First-principles data

Task: estimate the PBEsol at r2SCAN's lattice result for a complex of substitutional B and substitutional Te (B_Si–Te_Si) in c-silicon (charge 0, Cs but nearly C3v symmetry, local vibrational mode: the 2nd highest of 2).
Answer: harmonic vibrational frequency (64-site supercell, single k-point) 615 cm-1

Q: What does r2SCAN meta-GGA give for a complex of Si-site C and interstitial Na (C_Si–Na_i) in alpha-quartz silicon dioxide (charge +1, C1 symmetry, local vibrational mode: the 4th highest of 5, in a phonon gap) (remark: its lab check passed, but had no case like this)?
A: The harmonic frequency ω is 936 cm-1 and the harmonic vibrational wavenumber after ¹²C → ¹³C isotopic substitution of the defect's C is 922 cm-1.